Task: estimate the HSE06 ΔSCF on r²SCAN geometries result for a Zn atom (neighbours O at 1.89, 1.94 and 2.16 Å; H at 1.82 Å; nearest metal Zn at 2.83 Å; 1.82 Å from the defect) at an O vacancy holding two H (charge 0; as two H on metals; the missing O was bonded to 1 In and 3 Zn; nearest metals Zn at 1.9 Å, In at 2.0 Å, Zn at 2.1 Å, Zn at 2.9 Å and Zn at 3.1 Å) in low-density amorphous InGaZnO₄ (4.75 g/cm³) (remark: not checked against measurements; a learned potential made the glass).
Answer: core-level Zn 2p binding-energy shift (relative to its element's mean in the defect-free film) 0.43 eV